DFT results

compound, space group, theory, largest screened d-shell local moment in the paramagnetic phase [μ_B], max. instantaneous d moment [μ_B]
RuPt12Pd3, P4/mmm, PBEsol+DMFT, 0.403, 1.646